Within HSE06+D3, MgSbO2Cl (space group P21/m, no. 11) is found to have a calculated lowest direct bandgap of 4.78 eV, a density of 4.58 g/cm³ and a formation energy with respect to competing phases of 9 meV/atom. Within Boltzmann equation in PET-MAD, on a structure that the potential relaxed and DFT didn't, rubidium monophosphide (space group P212121, no. 19) (temperature: 300) is found to have a ratio of coherences' conductivity κ_C to total lattice thermal conductivity at room temperature (Boltzmann equation, machine-learned force field) of 26 %, a proportion of heat-carrying phonon scattering due to 4-phonon interactions at room temperature (Peierls-Boltzmann equation, machine-learning force field) of 15 % and a mean free path above which phonons carry half of the heat at room temperature (Boltzmann transport, machine-learned potential) of 2.7 nm. Hf6PtAl2 (space group P-62m, no. 189) was studied in r2SCAN, where its net magnetic moment μ equals 0.0 Bohr magnetons per atom. Within HSE06, Ba2B3S6F (space group P-6c2, no. 188) is found to have a net magnetic moment μ of 0.0 Bohr magnetons per atom.